Calculated properties

SnB2TiS6 (R-3) was studied in HSEsol, where its average volume per atom equals 19.6 Å3/atom.